Calculated properties

Crystal; Case; Method; Remark; s-orbital spin population in the atom's PAW sphere [electrons]; Spin-up minus spin-down p occupancy of the atom's PAW sphere [electrons]
melt-quenched amorphous InGaZnO₄ (quench rate 270 K/ps); "O atom (neighbours Ga at 1.89 Å (which has 4 O), Ga at 1.92 Å (4 O), In at 2.37 Å (6 O), In at 2.38 Å (4 O); 2.63 Å from the defect) at an O vacancy (charge +1; the missing O was bonded to 2 In and 1 Ga; nearest metals In at 2.0 Å, In at 2.1 Å, Ga at 2.3 Å, Ga at 3.5 Å and In at 3.8 Å)"; HSE06 on r²SCAN geometries; "a learned potential made the glass; this form is never the stable one in HSE06"; 0.008; 0.049